We ran transition-state theory on optB88-vdW//r2SCAN+rVV10 on MoO2Cl2 adsorbed on a full inhibitor layer of aniline (bound by aniline → C6H6N* + ½ H2; 1.9 per nm²) on clean Ru(0001) (1.57 nm² supercell, gas pressure 10 Pa) (remark: not checked against measurements; with estimated vibrations) and found that its log10 of the equilibrium fractional coverage by the intact molecule, ignoring reactions (400 °C) is 0.0. When bis(tert-butylimido)bis(dimethylamido)molybdenum adsorbed on a full inhibitor layer of acetic acid (bound by AcOH + NH2* → C2H3O2* + NH3; 4.3 per nm²), less one molecule per cell, on a-Si3N4 with 4.3 NH2/nm² and 4.3 NH/nm² (1.16 nm² supercell, gas pressure 10 Pa) is calculated with transition-state theory on optB88-vdW//r2SCAN+rVV10 (remark: not checked against measurements; one patch of a glass that a learned potential made; the slab has a lower form; with estimated vibrations), the log10 of the equilibrium fractional coverage by the intact molecule, ignoring reactions (250 °C) is -4.5. When H2 adsorbed on a full inhibitor layer of methanethiol (bound by MeSH → CH3S* + ½ H2; 7.8 per nm²) on bare Mo(110) (1.54 nm² cell, gas at 10 Pa) is calculated with transition-state theory on rev-vdW-DF2//r2SCAN+rVV10 (remark: r2SCAN+rVV10 missed its lab check on layers' densities and losses), the log10 of the equilibrium fractional coverage by the intact molecule, ignoring reactions (250 °C) is -6.7. When tricarbonyl(trimethylenemethane)ruthenium adsorbed on a full inhibitor layer of HCOOH (bound by HCOOH + OH* → CHO2* + H2O; 4.1 per nm²), less one molecule per cell, on amorphous SiO2 with 4.1 OH/nm² (1.45 nm² supercell, gas pressure 10 Pa) is calculated with transition-state theory on rev-vdW-DF2//r2SCAN+rVV10 (remark: not checked against measurements; one patch of a glass that a learned potential made; the slab has a lower form; with estimated vibrations), the log10 of the equilibrium fractional coverage by the intact molecule, ignoring reactions (250 °C) is -10.0. We ran transition-state theory on r2SCAN+rVV10 on Mo(C6H6)2 adsorbed on a full inhibitor layer of acetic acid (bound by AcOH → C2H3O2* + ½ H2; 5.6 per nm²) on clean (100) surface of TiN (1.78 nm² supercell, gas pressure 10 Pa) (remark: not checked against measurements; a structure isn't fully relaxed; with estimated vibrations) and found that its log10 of the equilibrium fractional coverage by the intact molecule, ignoring reactions (250 °C) is -7.7. We ran transition-state theory on r2SCAN+rVV10 on HfCl4 adsorbed on a full inhibitor layer of trimethoxy(phenyl)silane (bound by SiPh(OMe)3 + H* → SiC8H11O2* + CH4O; 2.5 per nm²), less one molecule per cell, on amorphous HfO2 with 6.7 OH/nm² (1.19 nm² supercell, gas pressure 10 Pa) (remark: not checked against measurements; one patch of a glass that a learned potential made; the reference layer relaxed to a lower form; with estimated vibrations) and found that its log10 of the equilibrium fractional coverage by the intact molecule, ignoring reactions (250 °C) is 0.0. We ran transition-state theory on optB88-vdW//r2SCAN+rVV10 on Mo(C6H6)2 adsorbed on AlN(0001), with NH2 on three in four of the top Al atoms and NH3 on the rest (1.00 nm² cell, gas at 10 Pa) (remark: not checked against measurements; a structure isn't fully relaxed; the polar slab has an unscreened field) and found that its log10 of the equilibrium fractional coverage by the intact molecule, ignoring reactions (250 °C) is -6.2. When MoCl5 adsorbed on a full inhibitor layer of (dimethylamino)trimethylsilane (bound by SiMe3(NMe2) + H* → SiC3H9* + C2H7N; 2.7 per nm²), less one molecule per cell, on amorphous Al2O3 with 7.2 OH/nm² (1.11 nm² supercell, gas pressure 10 Pa) is calculated with transition-state theory on optB88-vdW//r2SCAN+rVV10 (remark: not checked against measurements; one patch of a glass that a learned potential made; the slab has a lower form; with estimated vibrations), the log10 of the equilibrium fractional coverage by the intact molecule, ignoring reactions (400 °C) is -1.3. We ran transition-state theory on r2SCAN+rVV10 on Mo(CO)6 adsorbed on clean W(110) (1.13 nm² supercell, gas pressure 10 Pa) (remark: the adsorbed molecule has a nearly broken bond) and found that its log10 of the equilibrium fractional coverage by the intact molecule, ignoring reactions (250 °C) is 0.0. When tricarbonyl(trimethylenemethane)ruthenium adsorbed on a full inhibitor layer of aniline (bound by aniline + OH* → C6H6N* + H2O; 3.9 per nm²) on amorphous Ta2O5 with 4.7 OH/nm² (1.27 nm² supercell, gas pressure 10 Pa) is calculated with transition-state theory on ωB97M-V//r2SCAN+rVV10 (remark: not checked against measurements; one patch of a glass that a learned potential made; the slab has a lower form; with estimated vibrations), the log10 of the equilibrium fractional coverage by the intact molecule, ignoring reactions (250 °C) is -8.4. When bis(ethylcyclopentadienyl)ruthenium adsorbed on a full inhibitor layer of bis(dimethylamino)dimethylsilane (bound by SiMe2(NMe2)2 + 2 H* → SiC4H13N* + C2H7N; 2.0 per nm²), less one molecule per cell, on amorphous WO3 with 4.1 OH/nm² (model of the native oxide on W) (1.46 nm² supercell, gas pressure 10 Pa) is calculated with transition-state theory on HSE06-D3(BJ)//r2SCAN+rVV10 (remark: not checked against measurements; one patch of a glass that a learned potential made; with estimated vibrations), the log10 of the equilibrium fractional coverage by the intact molecule, ignoring reactions (250 °C) is -3.7.